Simulation summary

rhombohedral indium gallium zinc oxide (ZnInGaO4) (R3m), Li interstitial defect (Li_{i}), ordered cell, defect charge +1, defect density 1e20 cm⁻³, relaxation time approximation at 300 K, scattering by free carriers not included; r2SCAN + T-matrix and Boltzmann transport (remark: this method missed its lab check on dopants that give free carriers; the defect's scattering is probably a little low; the real, disordered material conducts heat much less well); phonon frequency (below which 50% of the heat is carried): 1.5 THz; phonon mean free path (below which 50% of the heat is carried): 250 nm
α-cristobalite SiO2(101) with 4.9 single silanols per nm², band of the C-C stretch of CH bonded to two C and Hf (mixed with the bend of CH bonded to two C and Hf; the 2nd highest in wavenumber of 3 such; 6 modes per cell) at the reacting site after the step O-H* + Hf(MeCp)2Me(OMe) → O-Hf(MeCp)2(OMe)* + CH4, 1.6 nm² cell; rev-vdW-DF2 (remark: the product may have lower forms); mean length of the stretching bonds: 1.421 Å